At the rev-vdW-DF2 level, the Langmuir–Hinshelwood step BH3* + F* → BH2* + HF* on the (211) surface of Ir precovered with 12.8 F per nm² (surface cell area 1.09 nm²) (remark: not checked against measurements; the layer rearranges into a higher form than its reference, and a lower one may exist; a bond is so stretched that an adsorbate may be little more than its pieces; an adsorbed state may be short-lived) shows a reaction energy relative to isolated adsorbed species, without coadsorbate interactions of -0.61 eV.

At the r²SCAN level, Be on Mo's site in MoP (P-6m2) (remark: not checked against measurements) shows a heat of solution of beryllium (references: bulk Be and bulk Mo) of 2.76 eV.